DFT results

a-HfO2 slab with 6.7 surface OH per nm², tetrakis(dimethylamido)zirconium adsorbed, cell footprint 1.19 nm²
functional: transition-state theory on rev-vdW-DF2//r²SCAN+rVV10
remark: not checked against measurements; one patch of a glass that a learned potential made
activation energy of non-dissociative desorption at 250 °C (Arrhenius): 0.76 eV
log10 k_des (k_des in s⁻¹) for desorption of the intact molecule at 150 °C: 10.7
log10 k_des (k_des in s⁻¹) for desorption of the intact molecule at 250 °C: 12.5

aqueous cleavage of the Si-H bond of Si(SiH3)3-H (a cluster model of silicon) by HO2⁻ (keeping its O-O bond), 3 additional explicit H₂O, etchant at 1 mol L⁻¹, associative reaction path
functional: PBE0-D3(BJ)/SMD//B3LYP-D4
remark: this method missed its lab check; the change with temperature is unreliable
log10(k_Eyring/s⁻¹) per bond at 80 °C with 1 mol/L etchant: 0.4

the gas-phase reaction Si(allyl)Me3 → SiMe3 + allyl
functional: PBE0-D3(BJ)
shortest Si-C distance to the leaving ligand in the reactant: 1.896 Å
upper end of the range of Si–C distances to the leaving ligand in the optimized reactant structure: 3.737 Å
summed Wiberg-Mayer bond order to the departing ligand: 0.87
inverse compliance constant of the breaking bond: 257 N/m
sum of Bader atomic charges over the leaving ligand in the reactant: -0.71 e
vertical electronic dissociation energy (unrelaxed fragments): 379 kJ mol⁻¹

wurtzite-type AlN with strontium substituted on 4.17% and tin on 4.17% of the cation sites, zero stress, one Al44Sr2Sn2N48 special quasirandom structure (SQS)
functional: LDA
piezoelectrically stiffened longitudinal sound velocity along the c axis: 9.94 km s⁻¹

one Cu adatom on free-standing monolayer 1H-MoS2 with a pore made by emptying the three S columns around one ring
functional: RPBE on r²SCAN+rVV10 geometries
remark: not checked against measurements; leaving the opening costs more
through-plane migration barrier across the sheet from the landing site: 1.71 eV

SiHMe3 adsorbed on Mo(110), with half a layer of O in threefold hollows (2×1), coverage 0.89 per nm², intact
functional: rev-vdW-DF2
remark: at best metastable, as a reacted form is lower in r2SCAN+rVV10
shortest adsorbate–surface H–Mo distance: 2.00 Å

GaN, platinum on the gallium site, neutral defect with 3 unpaired electrons, concentration 1 × 10²⁰ cm⁻³, directionally averaged
functional: PBEsol (partly with r²SCAN force constants) + T-matrix and Boltzmann transport
remark: the same calculation in r2SCAN missed its lab check; leaves out scattering by the defect's spin or reorientation
lattice thermal conductivity κL at 300 K in the mass-only approximation for defect scattering: 105 W/(m K)
lattice thermal conductivity at 300 K with defect scattering from force-constant changes only: 126 W/(m K)

first intermediate in the aqueous cleavage of the Si-Si bond of Si(SiH3)(CH3)(OH)-SiH3 (a cluster model of silicon with carbon) by F⁻, 3 further explicit waters, etchant at 1 mol/L, associative path; at this point: adduct
functional: B3LYP-D4/C-PCM
Si-Si bond distance (bond to the leaving group): 2.358 Å
length of the new Si-F bond: 1.847 Å
angle between the newly bound group and the leaving group at the reaction center: 85 deg

(OH + H)/Si(100)-(2×1) (one pair per dimer, all OH on one side of the row), O atom (in a molecule with no bond to the surface; bonded to H and C; accepting an H bond from O, donating an H bond to O) of intact adsorbed iPrOH, surface coverage 0.85 nm⁻²
functional: r²SCAN on r²SCAN+rVV10 geometries
atoms-in-molecules (AIM) charge on O in the ground state: -1.23 e
O Bader charge (core-hole state, incl. hole charge): -0.73 e
screening electrons gained by the adsorbate with the core hole (Bader count, which overstates charge transfer): 0.12

otherwise hydrogen-covered (000-1) face of 4H-SiC with bilayer steps, reaction NH3(g) → NH2* + H* (dissociative adsorption; NH2 goes to the Si atom and H to the C atom) at an atom of a step's edge and a top atom bonded to it (bare Si and bare C), cell cross-section 2.62 nm² parallel to the surface
functional: HSE06-D3(BJ)//r²SCAN+rVV10
remark: r2SCAN+rVV10 missed its lab check on barriers
surface reaction barrier from the adsorbed reactant, E_act: 0.57 eV
ΔETS with reactants at infinite separation as reference: -0.93 eV
ΔE‡_rev: 2.42 eV

rutile-type TiO2–SnO2 superlattice with (101) interfaces, cation planes per layer: 1/1, stress: zero, SG Pc, axes: ideal rutile
functional: PBEsol on r²SCAN+rVV10 geometries
remark: this method missed its lab check
optical relative permittivity parallel to a: 5.51
ion-clamped dielectric constant along b: 5.65
optical dielectric constant along the c axis: 6.32

gaseous MoCl3(OiPr)⁺, doublet, cation of: trichloro(isopropoxo)molybdenum
functional: ωB97X-D3(BJ)
maximum Hirshfeld Nα − Nβ on one Cl atom: 0.10
net spin on the OCH(CH₃)₂ ligand by Hirshfeld partitioning: 0.03

RuCpEt(CO)2 adsorbed on hydroxylated monoclinic ZrO2(-111), with 4.5 bridging OH per nm², non-dissociative adsorption, θ = 0.75 nm⁻²
functional: r²SCAN+rVV10
adsorbate charge state from Bader charge analysis (net charge, electron gain negative): -0.01 e
VL shift upon adsorption: -0.77 eV

an extra Cu atom in amorphous TeO2, mean over cells' lowest sites
functional: HSE06 on r²SCAN geometries
remark: not checked against measurements; a learned potential made the glass
(2+/+) double donor level above the valence band: 1.86 eV
(+/−) transition level above the valence band: 2.37 eV

gaseous Ga(OEt)3⁺, doublet, cation of: triethoxogallium
functional: ωB97X-D3(BJ)
zero-point energy: 5.670 eV

gas-phase dissociative ionization e⁻ + BCl2(OMe) → BCl2 + OCH3⁺ (rearranged) + 2 e⁻
functional: r²SCAN-D4//ωB97X-D3(BJ)
remark: not checked against measurements
thermodynamic threshold energy at 0 K: 12.88 eV

V_O near the a-HfO2/a-In2O3 interface, 0.7 Å into the amorphous HfO2 from interface 2, total charge +1, reaction: H in the O vacancy → the vacancy + H on a nearby anion
functional: r²SCAN + harmonic transition-state theory
remark: one path at one site in one model; may include a change elsewhere in the stack; only H's modes are counted; no tunnelling; not checked against measurements
forward H/D kinetic isotope effect at 125 °C: 2.0
forward H/D kinetic isotope effect at 400 °C: 1.6

β-Ga2O3 [C2/m], Al on Ga's site next to interstitial O, in its lowest form at each charge
functional: r2SCAN
remark: not checked against measurements
relaxation volume for q = +1, EF at the VBM: 5.7 Å3
defect relaxation volume in charge state +1 at EF = E_CBM: 12.9 Å3

Ir [#225], constant hydrostatic P = −2 GPa, (111)[11-2] shear, other σij relaxed, stress and strain referenced to the state under P alone
functional: r2SCAN
remark: not checked against measurements; approximate; only a few wavevectors were tested
soft-phonon-limited theoretical strength (true stress): 18.0 GPa
engineering shear strain at which the crystal first becomes unstable: 10.9 %

α-Al2O3, gold on the aluminum site, global-minimum configuration found for each charge state
functional: HSE06
remark: the supercell may bias an open shell's anisotropy; not checked against measurements
P_min (q = 0), lowest principal value of the elastic dipole tensor Pij (P > 0 for expansion): 16.0 eV
P2 (q = 0), elastic dipole tensor eigenvalue with P1 ≤ P2 ≤ P3 (positive for expansion): 18.4 eV
P1 in the 0 charge state (elastic dipole principal values ordered P1 ≥ P2 ≥ P3, positive for dilatation of the crystal): 18.4 eV

non-crystalline SiO2 carrying 4.1 Si-CH3 moieties per nm², etch step (*O)3Si(CH3) + HF(g) + NH3(g) → (*O)3SiF + CH4(g) + NH3(g) (HF replacing CH3, with NH3 as the proton's relay), at the Si atom initially coordinated to three O at 1.62, 1.64 and 1.67 Å and one C at 1.85 Å, breaking the 1.85 Å bond, 1.45 nm² supercell
functional: HSE06-D3(BJ)//r²SCAN+rVV10 with a ωB97M-V cluster correction
remark: not checked against measurements; one patch of a glass that a learned potential made; one site of one small amorphous model
E_coads (both molecules before reaction, negative when bound): -1.01 eV

regular O atom near the interface of amorphous Al2O3 on β-Ga2O3(-201), 5.0 Å into the amorphous Al2O3 from interface 1, total charge +1, reaction: O-H → H on another O, sought towards the channel's middle
functional: r²SCAN + harmonic transition-state theory
remark: one path at one site in one model; only H's modes are counted; no tunnelling; not checked against measurements
forward H/D kinetic isotope effect at 125 °C: 3.6
forward H/D kinetic isotope effect at 400 °C: 2.3

amorphous InGaZnO4 cooled from the melt at 3 K/ps, O atom (bonded to 1 In, 1 Ga and 1 Zn; 2.71 Å from the defect) at an O vacancy holding one H (charge -1; as H on metal; the missing O was bonded to 1 In, 1 Ga and 2 Zn; nearest metals Zn at 1.6 Å, Zn at 1.9 Å, Ga at 2.2 Å, In at 2.6 Å and Ga at 3.0 Å)
functional: r2SCAN
remark: such values missed their lab check; a learned potential made the glass; metals trap two of the electrons, and in HSE06 such forms are almost never as stable as charge +1
¹⁷O quadrupolar coupling constant C_Q: 4.35 MHz
electric-field-gradient (EFG) asymmetry η: 0.69

bixbyite In2O3, oxygen-hafnium pair (O_i–Hf_In), charge +1, on the In site with 6 O at 2.13 to 2.23 Å, atom: O with 1 O at 1.48 Å, 1 Hf at 2.12 Å and 2 In at 2.18 to 2.30 Å, bonded to the defect's own O
functional: r2SCAN
QTAIM atomic charge of O in the ground state: -0.73 e
Bader charge difference Δq of O (defective minus pristine crystal): 0.56 e